First-principles data

Calculations on a Σ5(210) copper grain boundary with oxygen segregated to interstitial site 2 in a 2-fold supercell with PET-MAD (a learned potential) yield a GB segregation energy E_seg per defect of -1.02 eV, a boundary energy γ of 0.4 J/m² and a GB expansion eGB of 0.600 Å.
With r2SCAN (VASP, on a learned potential's structure, cutoff ev: 450, mesh ang: 32, semicore: True), we obtain for a Mo Σ13(510) GB with O substituted for Mo at the open site a GB segregation energy E_seg per defect of -0.71 eV.
Calculations on the Ru (10-11) GB with interstitial C (site 3, 2× supercell) with r2SCAN (VASP, on a learned potential's structure, coarse mesh) yield a GB segregation energy E_seg per defect of -0.24 eV and a boundary energy γ of 0.44 J/m².
Calculations on a Σ3(112) grain boundary in Cu with C in hole 1 and C in hole 2 with r2SCAN (VASP, on a learned potential's structure, cutoff ev: 450, mesh ang: 32) yield a GB segregation energy E_seg per defect of -0.18 eV and a boundary energy γ of 0.3 J/m².
Calculations on a (11-24) Ru GB with O solute in interstitial void 1 with PET-MAD (a learned potential) yield a GB segregation energy E_seg per defect of -0.97 eV and a GB expansion eGB of 0.418 Å.
With LDA (Quantum ESPRESSO, on a learned potential's structure, mesh ang: 32), we obtain for the Ru (10-13) grain boundary with substitutional S at the tight site a GB segregation energy E_seg per defect of -0.91 eV.
With PET-MAD (a learned potential, grain ang: 18, relaxed ang: 12), we obtain for a Σ3 (110) twist grain boundary in Cu (second configuration) with S at interstitial site 3 and a vacancy at the tight site a GB segregation energy E_seg per defect of -0.83 eV and a GB expansion eGB of 0.806 Å.
With PET-MAD (a learned potential), we obtain for a Σ5(310) grain boundary in Mo with S in hole 1 a GB segregation energy E_seg per defect of -2.58 eV and a GB expansion eGB of 0.748 Å.